First-principles data

We ran PET-OMAD-S (machine-learned potential) on delafossite YCuO2 [R-3m] and found that its mean phonon thermal conductivity κph at a temperature of 300 K is 17.65 W/(m K), its κ_lat ⊥ c at 300 K is 15.32 W/(m K), its lattice thermal conductivity parallel to c (300 K) is 22.30 W/(m K) and its average lattice thermal conductivity of the isotopically pure crystal at 300 K is 17.80 W/(m K).
When K3VO8 [I-42m] is calculated with r2SCAN, the calculated band gap Eg is 1.46 eV.